formula & space group & case & functional & result \\
\hline
(1 0 0)-oriented Sr$_{6}$ZrO$_{8}$ surface & Fm$\bar{3}$m & top layer O, then Sr$_{4}$O$_{2}$, from the bulk band edges & HSE & ionization potential 4.88 eV \\
(0001)-oriented BaCuP surface & P6$_{3}$/mmc & top layer a half layer of Ba, then CuP & r²SCAN & surface energy 0.93 J/m2 \\
(1 1 0)-oriented cubic Laves phase ZrFe$_{2}$ surface & - & top layer ZrFe, then Fe and, on the other side, top layer Fe, then ZrFe & r²SCAN & mean surface energy 2.48 J/m²; mean tensile surface stress averaged over directions 1.5 N/m \\
(1 0 $\bar{1}$)-oriented CaBiO$_{3}$ surface & P2$_{1}$/c & top layer O, then O and O & r²SCAN & theoretical gap at face 1.03 eV \\